Q: What does HSE06 give for a film with its surfaces parallel to the (010) planes of CuPt6Co5 (film thickness ca. 11 Å, Miller indices {110} in the underlying tetragonal lattice, Ni substitution at the outermost Co positions) (remark: doubtful: the cells may be in different spin or electronic states, so their differences needn't come from the stated change)?
A: The workfunction is 4.88 eV.

Q: What does r²SCAN give for ZnTeO3 in #62?
A: The calculated band gap E_g is 3.62 eV.

Task: estimate the BEEF-vdW result for a neutral vacant Al site in Al3Pd2La in #191 (36-atom supercell, referenced to the pure elements) (remark: doubtful: it includes the strain energy of another functional's geometry).
Answer: formation enthalpy 1.82 eV

Q: What does r²SCAN give for a (110) film of Hf3RuPd2 (about 9 Å thick, with Cu for the outermost Pd)?
A: The DOS near E_F (about ±0.2 eV) is 0.806 states/eV per atom.

Q: What does PBEsol give for the (110) surface plane of Y6AsN2S2 in #12 (5.3 Å thin film)?
A: The DOS near E_F (about ±0.2 eV) is 0.942 states/eV per atom.

Q: What does r²SCAN give for the (0001) surface of α-Ga2O3 in R-3c (4.5 Å film)?
A: The ionization potential (IP) is 6.31 eV.

Task: estimate the HSE06+D3 result for an ultrathin sheet of SiTe in #5 (2L).
Answer: calculated band gap E_g 1.00 eV
In experiments on bulk SiTe (amorphous), the optical gap is 1.24 eV (mobility edge to mobility edge transition, pump-probe reflectivity).

Task: estimate the PBEsol result for Cl on the S site in ZnCu2SiS2Se2 in #5 (25% Cl doping).
Answer: total spin moment per cell 0.917 Bohr magnetons and maximum local spin moment 0.211 Bohr magnetons

Task: estimate the r²SCAN result for ZnCu2IrSc4 in #166.
Answer: E_f -0.56 eV/atom

Q: What does r²SCAN give for a neutral Mg vacancy (next to 3 S and 1 Se) in Mg2Cd3SSe4 in Cm (30-atom cell)?
A: The average outward relaxation of the first-neighbor shell around the defect is 0.138 Å and the largest displacement of a host atom is 0.278 Å.

Q: What does PET-MAD-S 1.6 (machine-learned potential) give for Ga2Cu2ScY in #164?
A: The bulk modulus B is 85 GPa.

Task: estimate the vdW-DF-cx result for a neutral vacant vanadium site (site 2 of 3) in V5KS8 in #12 (28-atom supercell, referenced to the pure elements) (remark: doubtful: it includes the strain energy of another functional's geometry).
Answer: formation enthalpy 2.63 eV

Task: estimate the r²SCAN result for a neutral Ti antisite on the Pt site (site 2 of 5) in Pt12NbTi3 in #123 (calculated in a cell of 32 atoms).
Answer: average outward relaxation of the first-neighbor shell around the defect 0.003 Å and largest displacement of a host atom 0.048 Å

Q: What does AM05 give for the (10-10) surface plane of Co4WTa in #164 (8.1 Å thin film)?
A: The workfunction is 4.03 eV.

Q: What does r2SCAN+rVV10 give for Co on the Fe site in a sheet of FeYF6 (25% Co doping)?
A: The total spin moment per cell is 19 Bohr magnetons and the maximum local spin moment is 4.184 Bohr magnetons.

Q: What does HSE06 give for the (11-20) surface plane of In5NP3As in #160 (4.1 Å thin film)?
A: The E_vac − E_CBM is 3.45 eV.

Task: estimate the PBEsol result for AuAg5Pd8 in #12.
Answer: cell volume per atom 15.4 Å³ per atom

Task: estimate the PBEsol result for Ge on the Al site in AlAgPdHf in #216 (substituted fraction x = 1/8).
Answer: DOS near E_F (about ±0.4 eV) 0.371 states/eV per atom

Task: estimate the PET-OMat-S (machine-learned potential) result for In8Pd2Ce in #12.
Answer: cell volume per atom 24.2 Å³ per atom

Task: estimate the r²SCAN result for Mn substituting for Sc in YSc2Pt9 in P4/mmm (1 in 4).
Answer: DOS near E_F (about ±0.4 eV) 0.667 states/eV per atom, spin polarization near E_F 4.45 %, total spin moment per cell 4.949 Bohr magnetons and maximum local spin moment 4.275 Bohr magnetons

Q: What does BLYP give for HfZrTi6Ge4 in Amm2?
A: The cell volume per atom is 18.0 Å³ per atom.

Task: estimate the r2SCAN+SOC result for Ir3Si in I4/mcm.
Answer: DOS near E_F (about ±0.4 eV) 0.545 states/eV per atom

Q: What does optPBE-vdW give for Sb substituting for Se (site 2 of 2) in Ag2HgSiSe3Te in Cm (1 in 12) (remark: doubtful: it includes the strain energy of another functional's geometry)?
A: The substitution energy E_sub is 1.06 eV.

Task: estimate the AM05 result for Se substituting for Cl in rorisite (CaFCl) in P4/nmm (under +1.2% of biaxial strain in the (001) plane, 1 in 8).
Answer: total spin moment per cell 0.999 Bohr magnetons and maximum local spin moment 0.472 Bohr magnetons

Q: What does PBEsol give for K2NiF4-type VSr2O4?
A: The DOS near E_F (about ±0.4 eV) is 0.294 states/eV per atom, the spin polarization near E_F is 70.37 % and the maximum local spin moment is 0.644 Bohr magnetons.

Q: What does HSE06 give for a neutral vacant Al site in AlMoWTi in #216 (32-atom supercell, referenced to the pure elements) (remark: doubtful: it includes the strain energy of another functional's geometry)?
A: The formation enthalpy is 2.03 eV.

Q: What does MACE-MPA-0 (machine-learned potential) give for Cu6Ni5 in #12?
A: The E_f is 0.02 eV/atom.

Task: estimate the HSE06 result for the (11-20) surface of Ta2VC2 in R-3m (4.6 Å film).
Answer: workfunction 3.64 eV

Q: What does HISS give for a film with its surfaces parallel to the (001) planes of ZnNaKSe2 (~8 Å thick, indexed on the ordered crystal's axes)?
A: The E_vac − E_CBM is 2.28 eV.

Q: What does PBEsol give for a neutral Al antisite on the Ni site in Al5NiPt3 in #156 (calculated in a cell of 36 atoms)?
A: The DOS near E_F (about ±0.4 eV) is 0.469 states/eV per atom.

Task: estimate the MS-PBEl result for a film with its surfaces parallel to the (001) planes of CrW (thickness ~12 Å, V replacing the outermost W atoms) (remark: doubtful).
Answer: DOS near E_F (about ±0.2 eV) 0.601 states/eV per atom, spin polarization near E_F 36.96 % and maximum local spin moment 1.986 Bohr magnetons

Task: estimate the r²SCAN result for P on the C site in Sc8C3Se3O in #166 (substituted fraction x = 1/6).
Answer: DOS near E_F (about ±0.4 eV) 0.372 states/eV per atom